Computed values

| Crystal | Symmetry | Case | Theory | Remark | Result | experiment |
|---|---|---|---|---|---|---|
| L10 PtNi(001) surface | - | - | DFT-r2SCAN | - | surface energy 2.37 J/m2 | - |
| rock-salt SnSb | - | - | r2SCAN+rVV10 | - | bulk modulus 61 GPa | - |
| AlMn3MoAs4 | Pmn21, orthorhombic | - | r2SCAN+rVV10 | - | density 6.20 g/cm³; energy above competing phases 116 meV/atom; cohesive energy 3.94 eV/atom; states at Fermi level 0.41 per eV per atom | - |
| Mg2SnMoSe6 | P1 | no spin | r2SCAN+rVV10 | - | density 5.29 g/cm³; cohesive energy 3.82 eV/atom; states at Fermi level 0.033 per eV per atom | - |
| C49-TiSi2 | - | NSP calculation | DFT-r2SCAN | - | computed band gap 0.00 eV | TiSi2 (C49, Cmcm): band gap = 0 eV (metallic, no gap) |
| Sb3Te7 | C2, monoclinic | - | r2SCAN+rVV10 | - | volume 32.8 Å³/atom | - |
| SrO2 | P1 | - | DFT-r2SCAN | - | bulk modulus 69 GPa | - |
| RhBF6 | I4/mcm, tetragonal | - | DFT-r2SCAN | the magnetic order is undecided | largest atomic moment 1.60 μB; magnetisation 0.29 T; size of the spin polarisation at Fermi level 54 %; lead of parallel spins over the best other order 0.0 meV per magnetic atom | - |
| MnF3 | C2/c | element: Mn | r2SCAN+U+V (U and V by linear response) | - | largest moment of an atom by r2SCAN+U+V 3.30 μB | - |
| NiCo3Ta2 | R-3m, rhombohedral | - | DFT-r2SCAN | - | magnetic moment 0.88 μB/atom | - |
| Ba2ZnSe3 | P4/nmm | no spin | DFT-r2SCAN | - | formation energy -1.79 eV/atom | - |
| Mn7Se8 | C2/m, monoclinic | - | DFT-PBEsol | - | largest atomic moment 3.50 μB; magnetisation 0.17 T; size of the spin polarisation at Fermi level 24 %; lead of parallel spins over the best other order -133 meV per magnetic atom | - |
| CrHo3O6 | R-3, rhombohedral | - | r2SCAN+U | 4f moments left out; the magnetic order is undecided | magnetic moment 0.30 μB/atom | - |
| HfFeGa | P-62m | - | DFT-r2SCAN | - | density 10.44 g/cm³; cohesive energy 4.97 eV/atom; states at Fermi level 0.449 per eV per atom | - |
| Sc2NiO5 | C2/m, monoclinic | - | r2SCAN+U | - | density 4.21 g/cm³; energy above competing phases 282 meV/atom | - |
| ordered K0.75Na0.25AgNO3F(001) surface | P1, triclinic | - | DFT-r2SCAN | - | surface energy 0.28 J/m2 | - |
| PtGeTe | Pca21 | - | r2SCAN+rVV10 | - | formation energy -0.50 eV/atom | - |
| CsFeO2 | P21/c | - | a learned potential, on a structure that the potential relaxed and DFT didn't | - | volume by a learned potential, on a structure that it relaxed and DFT didn't 19.39 Å³ per atom; formation energy by a learned potential, on a structure that it relaxed and DFT didn't -1.743 eV per atom; energy above rivals by a learned potential, on a structure that it relaxed and DFT didn't 68 meV per atom | - |
| Co2Ni2PdAs | Cmcm | - | DFT-PBEsol | - | formation energy -0.16 eV/atom | - |
| alpha-PbF2 | - | - | G0W0 with spin-orbit coupling | - | computed band gap 6.41 eV | PbF2 (CaF2 type, Fm-3m): band gap = 5.0 eV (approximate) |
| AuPdV | C2/c, monoclinic | double counting: fixed, bands: r2scan, kelvin: 600 | r2SCAN+DMFT at 600 K with a fixed double counting, paramagnetic | - | paramagnet's gap by DMFT 0.0 eV; paramagnet's largest lasting local moment along one axis by DMFT 0.92 μB; largest instantaneous local moment along one axis by DMFT 2.20 μB | - |
| ScLaSr3As4 | P21/m, monoclinic | - | DFT-r2SCAN | - | formation energy -1.50 eV/atom | - |
| AlScP2 | I41/amd, tetragonal | - | r2SCAN+rVV10 | - | magnetic moment 0.00 μB/atom | - |
| Nb3Sb | Pm-3n, cubic | - | DFT-r2SCAN | - | density 9.03 g/cm³; energy above competing phases -140 meV/atom; cohesive energy 5.82 eV/atom; states at Fermi level 0.33 per eV per atom | density = 9.126 g/cm³ (β-W) |